DFT results

Task: estimate the GGA-PBEsol result for GaIn2Sc4N7 (R3m, no. 160).
Answer: energy of formation -1.12 eV/atom

Task: estimate the SevenNet-0 (machine-learned potential) result for ordered Mg0.75Cd0.25Se (Cmmm, no. 65).
Answer: energy of formation -1.02 eV/atom